Computed values

magnesium lanthanum oxide MgLa3O (Pmmm, no. 47); PBEsol; θD from the mean sound velocity 233.6 K